Calculated properties

Formula	System	Functional	Remark	Result
Re-doped 2H-WSe₂ (P63/mmc) with 3.12% of W sites substituted (5.0×10²⁰ cm⁻³)	bulk van der Waals crystal, ordered neutral dopants, lattice fixed at undoped-host r2SCAN+rVV10 values, mm2 (C2v) site, without spin-orbit coupling	r²SCAN on r²SCAN+rVV10 geometries	not checked against measurements; another form is close in energy, and other methods may prefer it	computed centre of gravity of the majority-spin impurity band in the band gap above the top of the valence band 0.85 eV; computed bottom of the majority-spin impurity band in the band gap, measured from the valence band maximum 0.78 eV; computed top of the spin-up (majority) in-gap impurity band, referenced to the valence band top 0.92 eV; electron filling of the in-gap majority-spin dopant band 99 %; degree of localisation on Re of the majority-spin impurity band in the gap 31 %; fraction of the majority-spin in-gap impurity band localized on the nearest neighbors of Re 13 %
2H-WSe2 (P63/mmc) with F on 6.25% of the Se sites (2.0×10²¹ cm⁻³)	bulk layered crystal, periodic array of neutral dopants, at the undoped r2SCAN+rVV10 lattice, site symmetry m, no spin-orbit coupling	r²SCAN on r²SCAN+rVV10 geometries	not checked against measurements; another form is close in energy, and other methods may prefer it	computed centre of gravity of the majority-spin impurity band in the band gap above the top of the valence band 0.29 eV; computed bottom of the majority-spin impurity band in the band gap, measured from the valence band maximum 0.13 eV; computed top of the spin-up (majority) in-gap impurity band, referenced to the valence band top 0.43 eV; electron filling of the in-gap majority-spin dopant band 100 %; degree of localisation on F of the majority-spin impurity band in the gap 6 %; fraction of the majority-spin in-gap impurity band localized on the nearest neighbors of F 75 %
Ce-doped MgZnO₂ (Pmc2₁), 12.5% Ce_Mg, 2.6×10²¹ cm⁻³	ordered alloy, neutral dopants in a periodic supercell, undoped r2SCAN lattice parameters, without SOC	HSE06 on r²SCAN geometries	not checked against measurements	computed centre of gravity of the majority-spin impurity band in the band gap above the top of the valence band 2.63 eV; computed bottom of the majority-spin impurity band in the band gap, measured from the valence band maximum 2.63 eV; computed top of the spin-up (majority) in-gap impurity band, referenced to the valence band top 2.64 eV; electron filling of the in-gap majority-spin dopant band 100 %; degree of localisation on Ce of the majority-spin impurity band in the gap 99 %; fraction of the majority-spin in-gap impurity band localized on the nearest neighbors of Ce 1 %
InP:Ti (F-43m, N_Ti = 6.1×10²⁰ cm⁻³, 3.12% of In sites)	periodic array of neutral dopants, undoped r2SCAN+rVV10 lattice, site symmetry -42m, no SOC	r2SCAN	not checked against measurements; another form is close in energy, and other methods may prefer it	computed centre of gravity of the majority-spin impurity band in the band gap above the top of the valence band 0.77 eV; computed bottom of the majority-spin impurity band in the band gap, measured from the valence band maximum 0.74 eV; computed top of the spin-up (majority) in-gap impurity band, referenced to the valence band top 0.83 eV; electron filling of the in-gap majority-spin dopant band 100 %; degree of localisation on Ti of the majority-spin impurity band in the gap 77 %; fraction of the majority-spin in-gap impurity band localized on the nearest neighbors of Ti 4 %
AlP:Ge (F-43m, N_Ge = 7.6×10²⁰ cm⁻³, 3.12% of P sites)	without spin-orbit coupling, r2SCAN cell size and shape kept as before doping, periodically spaced neutral dopants, local point group -43m	HSE06 on r²SCAN geometries	not checked against measurements; another form is close in energy, and other methods may prefer it; its carriers are neither clearly free nor bound; the valence band edge is ill-defined	computed centre of gravity of the majority-spin impurity band in the band gap above the top of the valence band 0.13 eV; computed bottom of the majority-spin impurity band in the band gap, measured from the valence band maximum -0.07 eV; computed top of the spin-up (majority) in-gap impurity band, referenced to the valence band top 0.23 eV; electron filling of the in-gap majority-spin dopant band 100 %; degree of localisation on Ge of the majority-spin impurity band in the gap 23 %; fraction of the majority-spin in-gap impurity band localized on the nearest neighbors of Ge 12 %
silicon (space group Fd-3m) substitutionally doped with cadmium to 3.9×10²⁰ atoms/cm³ (0.781 atomic percent)	neutral dopants in a periodic supercell, undoped r2SCAN lattice parameters, without SOC	LAK on r²SCAN geometries	not checked against measurements; its carriers are neither clearly free nor bound; the valence band edge is ill-defined	computed centre of gravity of the majority-spin impurity band in the band gap above the top of the valence band 0.11 eV; computed bottom of the majority-spin impurity band in the band gap, measured from the valence band maximum 0.05 eV; computed top of the spin-up (majority) in-gap impurity band, referenced to the valence band top 0.24 eV; electron filling of the in-gap majority-spin dopant band 99 %; degree of localisation on Cd of the majority-spin impurity band in the gap 14 %; fraction of the majority-spin in-gap impurity band localized on the nearest neighbors of Cd 24 %